First-principles data

According to r2SCAN, ordered MgGa0.25Al0.75CrS4 [#10] has a mass density of 3.04 g/cc, an energy above the lowest-energy combination of other phases of 19 meV/atom and a cohesive energy of 4.18 eV per atom.